Relaxed structures from a DFT study of N on O's site near the interface of amorphous HfO2 on amorphous In3GaZn2O8

They can include metastable forms and reference structures, such as a clean host or a free molecule. Learned potentials proposed many of the starting structures, and made any amorphous part.

A periodic cell (Ga20Hf80In60NO319Zn40, net moment 1 μB), relaxed in HSE06:
520
Lattice="11 11 0 -11 11 0 0 0 26.6804" pbc="T T T"
O 4.342 5.787 0.326
In 1.718 9.245 0.264
O 4.341 16.782 0.325
In 1.717 20.243 0.266
O -5.956 11.031 0.533
O 5.048 11.031 0.529
O -7.522 8.289 0.718
O 3.478 8.291 0.718
Ga 0.831 4.077 0.755
Ga 0.832 15.079 0.753
O -0.492 5.397 0.919
O -0.492 16.396 0.917
In -1.361 1.826 0.956
In -1.359 12.825 0.955
O 0.408 7.787 1.116
Zn -5.934 12.889 1.11
Zn 5.071 12.888 1.108
O 0.408 18.786 1.117
O -3.967 5.311 1.429
Zn -4.097 7.4 1.421
Zn 6.903 7.398 1.421
O -3.967 16.312 1.428
O -3.571 9.673 1.468
O 7.428 9.676 1.47
O -2.144 7.358 1.565
O -2.144 18.359 1.565
In -1.39 9.401 1.792
In -1.391 20.401 1.793
O 0.602 2.591 1.914
O 0.698 10.217 1.896
In -9.098 11.944 1.933
In 1.905 11.945 1.931
O 0.604 13.591 1.912
O 0.697 21.216 1.898
O 1.941 5.069 1.966
In -6.151 9.524 1.96
In 4.853 9.524 1.958
O 1.941 16.069 1.965
In 3.661 6.532 2.106
In 3.661 17.53 2.104
Zn -3.786 11.416 2.299
Zn 7.216 11.417 2.307
In -2.102 5.276 2.354
Ga 0.732 6.463 2.4
O -7.441 13.155 2.437
O 3.563 13.155 2.434
Zn -5.06 15.136 2.442
Zn 5.94 15.137 2.446
In -2.101 16.275 2.353
Ga 0.733 17.463 2.401
O -1.766 11.414 2.482
O 9.234 11.416 2.484
O -4.552 13.29 2.513
O 6.447 13.29 2.516
O -1.826 3.215 2.774
O -5.622 7.632 2.756
O 5.379 7.631 2.757
O -1.824 14.214 2.771
O -7.892 10.412 2.924
O 3.111 10.412 2.921
Zn 3.024 3.824 3.271
O 2.116 7.365 3.263
Zn 3.025 14.822 3.269
O 2.117 18.365 3.263
O 4.606 5.042 3.441
O 4.606 16.043 3.442
O -5.237 10.711 3.549
O 5.765 10.709 3.551
O -0.509 5.984 3.655
In 1.524 9.257 3.691
O -0.509 16.984 3.655
In 1.521 20.256 3.693
Zn 4.206 11.847 3.848
O -0.751 9.103 3.882
Zn -6.797 11.847 3.851
O -0.754 20.105 3.884
In 0.003 3.353 4.005
Zn -3.231 13.444 3.972
Zn 7.768 13.448 3.977
In 0.006 14.35 4.001
O -3.107 5.633 4.242
O -3.106 16.632 4.241
O 0.652 1.284 4.314
O 0.654 12.28 4.309
In -1.069 11.121 4.523
In 9.93 11.123 4.526
In -5.242 6.588 4.662
In 5.758 6.585 4.663
In -1.777 7.395 4.669
In -1.777 18.395 4.669
O 1.848 3.997 4.756
O 1.851 14.994 4.755
O -3.734 8.106 4.863
O 7.266 8.104 4.867
O -3.001 11.682 4.943
O 7.998 11.684 4.947
In -4.384 9.943 5.323
In 6.619 9.942 5.326
O -7.543 12.315 5.511
O 3.46 12.311 5.509
O -1.198 3.685 5.64
O -1.196 14.68 5.636
O 3.818 6.907 5.67
O -9.173 9.3 5.742
O 1.831 9.297 5.74
O -3.934 14.099 5.684
O 7.065 14.102 5.689
O 3.819 17.912 5.67
Ga -2.912 4.662 5.857
Ga -2.91 15.658 5.853
In 2.594 5.261 6.22
In 2.601 16.261 6.216
O -6.277 9.711 6.321
O 4.725 9.706 6.322
In -9.485 12.106 6.258
In 1.519 12.099 6.252
O -4.686 5.525 6.352
O -4.685 16.52 6.352
Ga -7.666 8.472 6.512
Ga 3.336 8.468 6.513
O -0.363 11.011 6.527
O 10.633 11.017 6.532
O -1.113 7.908 6.552
O -1.111 18.91 6.55
Ga -6.755 11.406 6.92
Ga 4.248 11.401 6.917
Zn -5.494 14.598 6.873
Zn 5.507 14.6 6.882
Zn 0.304 9.151 6.976
In -3.387 12.424 6.953
In 7.614 12.426 6.958
Zn 0.301 20.158 6.98
O -3.578 10.361 7.203
O 7.422 10.362 7.208
O -5.444 12.574 7.403
O 5.556 12.573 7.399
O 3.831 4.261 7.491
O -2.191 5.301 7.458
O 1.017 5.499 7.488
O 3.834 15.267 7.496
O -2.187 16.294 7.455
O 1.018 16.504 7.475
In -0.431 3.961 7.666
In -0.418 14.958 7.654
O 0.843 2.238 7.92
Ga -1.859 7.033 7.945
O -8.276 11.277 7.917
O 2.727 11.269 7.913
O 0.848 13.232 7.912
Ga -1.853 18.027 7.94
O -1.925 2.305 8.066
O -1.922 13.297 8.061
Zn -4.645 6.059 8.172
O 2.81 8.097 8.243
Zn -4.633 17.045 8.175
O 2.808 19.107 8.243
In -0.699 11.562 8.562
In 10.292 11.569 8.569
O 7.537 7.541 8.737
O -3.469 7.554 8.74
O -4.667 15.072 8.803
O 6.331 15.088 8.808
O 0.473 9.746 8.861
O 0.468 20.756 8.865
Zn 1.471 6.707 8.983
Zn 1.475 17.71 8.972
In 7.03 9.638 9.089
In -3.974 9.666 9.092
O -0.596 7.008 9.29
Zn 2.138 12.912 9.35
O -0.586 18.011 9.283
Zn -5.577 12.327 9.422
Zn 5.425 12.314 9.417
Zn -8.873 12.922 9.359
In 4.301 4.462 9.535
In -8.391 9.776 9.531
In 2.609 9.767 9.528
In 4.304 15.462 9.546
O -5.987 10.394 9.582
O 5.025 10.382 9.573
In -2.983 3.359 9.746
O -1.964 10.029 9.731
O 9.027 10.035 9.736
O -3.707 12.235 9.72
O 7.292 12.264 9.723
In -2.968 14.351 9.726
O -0.97 4.227 9.791
O -5.737 6.421 9.83
O 5.267 6.404 9.836
O -0.948 15.223 9.773
O 3.988 13.449 9.882
O -7.018 13.457 9.896
O 2.658 16.649 10.245
O 2.658 5.64 10.255
Ga -0.502 8.788 10.258
Ga -0.504 19.791 10.256
O -0.583 1.19 10.518
O -0.56 12.175 10.51
O 1.319 8.02 10.712
O -8.691 11.44 10.741
O 2.321 11.433 10.739
O 1.328 19.03 10.707
Ga -1.207 5.895 10.78
Ga -1.195 16.891 10.766
In 6.999 7.028 10.999
In -4.001 7.052 10.984
In 3.77 7.164 11.143
O -2.977 16.25 11.136
In 3.768 18.177 11.134
O 1.64 2.954 11.187
O -2.999 5.264 11.164
O 6.64 9.048 11.163
O -4.352 9.074 11.165
In -2.467 11.565 11.246
In 8.513 11.58 11.248
O 1.663 13.954 11.174
O -1.843 7.654 11.326
O -1.839 18.648 11.318
O -7.426 9.144 11.54
O 3.57 9.134 11.528
Ga -5.837 10.13 11.545
Ga 5.161 10.116 11.535
In -0.397 3.019 11.579
In -0.371 14.014 11.553
O -2.457 13.685 11.725
O -2.49 2.703 11.767
Zn -10.251 11.372 11.844
Zn 0.765 11.369 11.849
In -7.454 12.912 11.929
In 3.563 12.91 11.918
In 2.023 4.771 12.116
O -0.205 9.678 12.082
O 4.049 15.062 12.103
In 2.036 15.772 12.103
O -0.207 20.675 12.077
O 4.022 4.049 12.153
O -0.133 5.224 12.169
O -5.581 11.891 12.233
O 5.424 11.874 12.215
O -0.119 16.221 12.153
O -5.596 6.748 12.544
O 5.387 6.745 12.556
In 1.31 8.311 12.785
In 1.308 19.308 12.781
Zn -2.956 4.207 12.904
Zn -2.95 15.151 12.874
O -2.929 10.71 13.04
O 8.059 10.699 13.026
In -1.888 8.793 13.081
O -0.172 12.512 13.147
In -1.89 19.79 13.069
O -0.183 1.503 13.153
O 2.583 6.588 13.174
O 2.595 17.585 13.162
Ga 4.971 5.088 13.301
Ga 4.973 16.095 13.269
O -8.392 11.996 13.566
O 2.614 12.008 13.56
O -5.794 9.863 13.671
O 5.196 9.858 13.669
N -4.574 15.041 13.816
O 6.391 15.096 13.801
O -0.315 18.48 13.85
O -0.314 7.487 13.86
O 1.235 14.925 13.943
O 1.221 3.925 13.961
Zn -5.134 8.052 13.979
Zn 5.861 8.052 13.98
O 7.721 7.747 14.094
O -3.274 7.75 14.108
Hf -4.648 11.432 14.22
Hf 6.355 11.416 14.21
Zn -7.634 10.356 14.324
Zn 3.368 10.372 14.332
O -1.808 4.596 14.419
Hf -0.033 5.578 14.373
O -1.8 15.59 14.397
Hf -0.031 16.568 14.357
O 2.223 8.777 14.648
O 2.226 19.758 14.642
Hf 1.176 2.022 14.683
Zn -1.225 11.74 14.683
Zn 9.779 11.72 14.692
Hf 1.184 13.029 14.683
O 4.306 5.321 15.044
O 4.317 16.302 15.004
O -5.803 12.939 15.127
O 5.21 12.929 15.093
Hf 3.127 17.995 15.341
Hf 3.124 7.011 15.353
O -10.519 10.939 15.391
O 0.479 10.959 15.393
O -2.939 11.507 15.395
O 8.067 11.45 15.393
Zn -2.712 6.722 15.576
Zn -2.701 17.737 15.567
O -0.571 2.43 15.659
O -6.114 7.978 15.672
O 4.887 7.992 15.675
O -0.569 13.451 15.655
O 1.478 5.921 15.818
Hf 5.822 14.903 15.773
O 1.479 16.908 15.811
Hf -5.225 14.9 15.86
O -5.142 10.765 16.185
O 5.855 10.771 16.184
O -8.562 13.334 16.24
O 2.458 13.381 16.229
O -0.998 16.952 16.238
O -0.995 5.953 16.253
O -7.884 10.689 16.286
O 3.112 10.726 16.29
Hf -1.739 3.865 16.437
O -4.051 5.457 16.389
O 7.484 13.814 16.39
Hf -1.761 14.873 16.424
O -4.048 16.457 16.361
O -3.55 13.832 16.465
Hf -9.643 9.733 16.681
Hf 1.363 9.748 16.677
Hf 4.34 12.219 16.844
Hf -6.685 12.182 16.862
O -3.361 7.944 17.07
O 7.64 7.94 17.069
Hf -5.191 8.934 17.201
Hf 5.809 8.943 17.203
O 2.478 7.838 17.263
Hf -3.225 11.933 17.332
Hf 7.785 11.929 17.318
O 4.664 14.396 17.34
O 2.47 18.825 17.257
O -0.207 8.296 17.386
O -6.45 14.4 17.374
O -0.214 19.291 17.383
O 0.153 4.117 17.591
Hf 0.645 6.418 17.642
O 0.133 15.122 17.59
Hf 0.639 17.415 17.632
O -1.538 10.698 17.673
O 9.469 10.697 17.675
Hf 2.045 3.316 17.91
Hf 2.012 14.322 17.907
O -1.749 2.093 18.242
O -2.357 4.666 18.216
O -2.354 15.685 18.208
Hf -1.959 8.82 18.347
O -5.073 12.278 18.331
O 5.943 12.277 18.324
O -1.754 13.091 18.252
Hf -3.91 17.036 18.338
Hf -3.913 6.026 18.353
O -5.693 7.398 18.435
O 5.311 7.399 18.433
Hf -1.961 19.822 18.351
O -6.509 9.903 18.526
O 4.495 9.903 18.53
O -3.787 10.033 18.528
O 7.219 10.033 18.523
O -9.718 10.678 18.478
O 1.284 10.687 18.475
O 2.181 5.194 18.713
O -7.647 12.854 18.688
O 3.361 12.898 18.678
O 2.177 16.19 18.706
O 0.903 2.151 19.132
O 0.895 13.15 19.127
Hf -0.511 0.583 19.229
Hf -0.517 11.58 19.232
O -5.024 15.793 19.265
O 5.983 15.814 19.329
Hf -0.934 3.692 19.431
Hf -7.376 8.155 19.401
Hf 3.627 8.157 19.401
Hf 5.241 14.002 19.445
Hf -0.948 14.693 19.429
O -0.307 5.89 19.507
O -2.648 7.198 19.502
Hf -5.772 13.992 19.462
O -0.31 16.894 19.504
O -2.656 18.201 19.504
O 1.516 7.737 19.761
O 1.515 18.738 19.762
O -0.982 9.503 20.002
Hf -5.111 10.7 20.036
Hf 5.895 10.707 20.032
O -0.982 20.499 20.003
Hf -8.509 11.681 20.11
Hf 2.496 11.69 20.09
O 6.824 13.446 20.514
O -4.179 13.458 20.521
Hf 1.536 5.795 20.635
Hf 1.533 16.795 20.632
O -1.167 1.959 20.703
O -2.278 4.51 20.73
O 3.636 6.568 20.662
O 2.719 9.732 20.748
O -6.484 12.044 20.74
O 4.514 12.044 20.726
O -1.168 12.959 20.707
O -2.291 15.514 20.723
O 3.632 17.563 20.654
O -8.284 9.726 20.755
O -5.936 9.033 20.908
O 5.069 9.038 20.909
O 0.489 4.009 21.04
O -10.369 11.2 21.009
O 0.638 11.203 21.003
O 0.483 15.01 21.033
Hf -1.692 6.351 21.139
Hf -1.695 17.351 21.137
Hf 0.71 9.09 21.194
O -6.703 14.701 21.156
O 4.302 14.696 21.152
Hf 0.705 20.086 21.197
O -3.686 10.64 21.39
O 7.319 10.64 21.387
O -8.7 12.937 21.731
O 2.303 12.939 21.718
O 0.112 6.994 21.883
O 0.11 17.991 21.883
Hf -3.507 14.501 22.005
Hf 7.492 14.496 21.994
Hf 0.316 2.163 22.081
O -2.949 7.615 22.103
Hf 0.32 13.163 22.077
O -2.947 18.615 22.106
Hf 4.391 5.505 22.243
Hf 4.396 16.498 22.229
O -4.585 5.216 22.39
O -4.59 16.22 22.385
O 2.26 5.647 22.538
O 2.261 16.645 22.533
Hf -7.098 9.148 22.606
Hf 3.903 9.153 22.601
Hf -2.785 9.529 22.666
Hf 8.215 9.53 22.668
Hf -6.844 13.156 22.663
Hf 4.157 13.157 22.654
O 1.966 8.575 22.825
O -0.77 9.411 22.799
O 1.965 19.571 22.829
O -0.771 20.409 22.802
O -2.137 5.367 23.077
O -6.793 11.044 23.128
O 4.209 11.048 23.123
O -2.144 16.358 23.075
O -2.101 2.624 23.277
O -6.204 7.38 23.273
O 4.796 7.385 23.275
O -4.804 13.371 23.265
O 6.198 13.367 23.259
O -2.102 13.621 23.283
O 4.038 4.056 23.644
O 4.04 15.057 23.637
O 0.599 0.689 23.724
O 0.601 11.689 23.721
O 0.426 3.26 23.822
Hf -3.727 6.589 23.801
Hf 1.352 6.878 23.823
O 0.426 14.26 23.818
Hf -3.728 17.591 23.801
Hf 1.354 17.872 23.822
O 8.622 10.919 24.249
O -3.711 8.649 24.266
O 7.287 8.651 24.267
O -2.379 10.917 24.25
Hf -1.281 4.224 24.553
O -7.787 12.833 24.569
O 3.213 12.836 24.564
Hf -1.281 15.221 24.554
Hf -0.481 10.259 24.688
Hf -3.459 12.707 24.675
Hf 7.542 12.709 24.671
Hf -0.482 21.258 24.691
O 3.753 9.216 24.85
O -0.06 5.92 24.91
O -7.247 9.211 24.851
O -4.859 11.201 24.945
O 6.142 11.202 24.942
O -0.062 16.919 24.908
O -5.236 5.813 25.003
O 5.762 5.815 25.001
O 2.815 6.319 25.044
O 2.815 17.315 25.044
O 0.595 8.518 25.241
O 0.593 19.515 25.243
Hf 1.171 1.911 25.261
Hf -6.868 11.126 25.271
Hf 4.134 11.131 25.267
Hf 1.172 12.912 25.258
O -2.962 3.515 25.48
O -2.575 6.25 25.481
O -2.962 14.514 25.485
O -2.576 17.252 25.479
Hf 3.849 4.349 25.61
Hf -6.503 7.4 25.59
Hf 4.496 7.406 25.59
Hf 3.852 15.345 25.604
Hf -3.695 9.9 26.075
Hf 7.303 9.904 26.077
O -0.148 0.581 26.195
O -0.406 3.13 26.211
O -1.694 9.158 26.217
O -0.146 11.581 26.192
O -0.405 14.129 26.209
O -1.696 20.159 26.218
O 2.162 3.522 26.28
Zn -4.238 4.693 26.307
O 2.163 14.522 26.278
Zn -4.239 15.694 26.306
Hf -0.968 7.118 26.363
O -5.735 14.202 26.413
O 5.268 14.197 26.407
Hf -0.968 18.119 26.363
O -8.62 11.298 26.509
O 2.382 11.301 26.506
O -4.951 8.312 26.555
O 6.05 8.314 26.557
O -3.041 11.97 26.628
O 7.958 11.972 26.626
